Simulation summary

GGA-PBEsol gives a neutral Ge vacancy (site 6 of 8) in SnGe8Si3 (Pmm2) (24-atom cell, from the pure elements) a defect formation energy of 1.59 eV.

HSE gives Crᵢ (q = 0) in triclinic C3 Cr2 Ta2 (P1̄, #2) (pure-element reservoirs, 35-atom supercell) (remark: doubtful: it includes the strain energy of another functional's geometry) a defect formation energy of 4.86 eV.

optB88-vdW predicts that P_Te in trigonal Hf6 Ni1 Te2 (P31m, #157) (1 out of 6) (remark: doubtful: it includes the strain energy of another functional's geometry) has an energy of substitution of -1.64 eV.

HISS gives orthorhombic Ge1 Mg1 Sr1 (Pnma, #62) a calculated E_g of 0.53 eV.

GGA-PBEsol gives hexagonal Pt1 Sn1 Y1 (P6̄2m, #189) a mean atomic volume of 21.1 Å^3/atom.

r²SCAN gives v_Y (q = 0) (site 1 of 2) in tetragonal As1 O8 V1 Y2 (I4̄m2, #119) (36-site supercell) a total spin magnetic moment of the cell of 3.001 Bohr magnetons and a largest atomic spin magnetic moment of 0.435 Bohr magnetons.

HSE gives the (101̄0) facet of trigonal Ca1 O2 Zn1 (P3₁21, #152) (t_film = 6.3 Å) an E_surf of 0.98 J m⁻².

PET-OMAD-S (machine-learned potential) gives orthorhombic Mo1 Ru6 V1 (Amm2, #38) a mean atomic volume of 13.5 Å^3/atom.

r²SCAN+rVV10+SOC gives the (112̄0) facet of hexagonal Bi1 Cu1 Sr1 (P6̄m2, #187) (t_film = 4.5 Å) (remark: doubtful: it includes the strain energy of another functional's geometry) an E_surf of 0.80 J m⁻².

rMS-RPBEl gives Cd_Au (4-fold site) in orthorhombic Al1 Au2 Ba1 Ga1 (Cmme, #67) (1 out of 12) (remark: doubtful: it includes the strain energy of another functional's geometry) an energy of substitution of 0.98 eV.

SOGGA predicts that a thin (100)-oriented layer of H2 Pd1 Zr2 (about 8 Å thick, with bromine in place of the outermost hydrogen) has an electronic DOS in a window of about ±0.2 eV centered on the Fermi energy of 0.700 states/eV per atom.

HSE gives Au_Pt (6-fold site) in monoclinic Ga4 La3 Pt4 (C2/m, #12) (1 out of 12) an electronic DOS in a window of about ±0.4 eV centered on the Fermi energy of 0.410 states/eV per atom.

vdW-DF-cx gives the (100) facet of tetragonal C2 Ta1 Zr1 (P4/nmm, #129) (t_film = 8.0 Å) a calculated E_g of 0.00 eV.

HSE predicts that Ga_Al in tetragonal Al1 Cu2 Se4 Zn1 (I4̄2m, #121) (1 out of 4) has an electronic DOS in a window of about ±0.4 eV centered on the Fermi energy of 0.408 states/eV per atom.

HISS predicts that the (001) facet of tetragonal Al1 Ni4 (I4/m, #87) (t_film = 7.1 Å) (remark: doubtful: it includes the strain energy of another functional's geometry) has an E_surf of 2.36 J m⁻².

r²SCAN predicts that the (100) surface of LaRhAsO (P4/nmm) (8.2 Å film) has an electronic DOS in a window of about ±0.2 eV centered on the Fermi energy of 0.200 states/eV per atom.

SG4 predicts that O_C in Zr₃AlC₂ MAX phase (1 out of 12) has an electronic DOS in a window of about ±0.4 eV centered on the Fermi energy of 0.313 states/eV per atom.

SevenNet-l3i5 (machine-learned potential) gives monoclinic Ag1 Se3 Sr1 Y1 (P2₁/m, #11) a formation energy of -1.53 eV atom⁻¹.

optB86b-vdW predicts that monoclinic Al1 Hf5 Sn2 (C2/c, #15) has an electronic DOS in a window of about ±0.4 eV centered on the Fermi energy of 0.846 states/eV per atom.

vdW-DF2 gives the (10-11) surface of Pd2Ni3 (R-3m) (4.5 Å film) an electronic DOS in a window of about ±0.2 eV centered on the Fermi energy of 1.853 states/eV per atom, a spin polarisation near the Fermi level of -59.92 % and a largest atomic spin magnetic moment of 0.786 Bohr magnetons.

GAM gives the (110) surface of MnCoPtAl (F-43m) (6.3 Å film) a calculated E_g of 0.00 eV.

PBEsol+DMFT gives the (001) surface of Ta2Ru (I4/mmm) (4.8 Å film) a max. long-lived d moment (PM state) of 0.060 Bohr magnetons, a largest instantaneous d-shell magnetic moment of 1.494 Bohr magnetons and a quasiparticle mass enhancement of 1.037.

HSE gives a thin (110)-oriented layer of Te4 Ti3 (about 7 Å thick, with selenium in place of the outermost tellurium) a total magnetic moment per atom of 0.29 Bohr magnetons per atom.

r²SCAN gives the (101) facet of tetragonal Mo5 Ta4 Ti1 (P4/mmm, #123) (t_film = 9.4 Å) an E_surf of 3.14 J m⁻².